DFT results

Cu4ZrS4 (I-42m) by DFT (r2SCAN) → G-modulus 28 GPa, E-modulus 74 GPa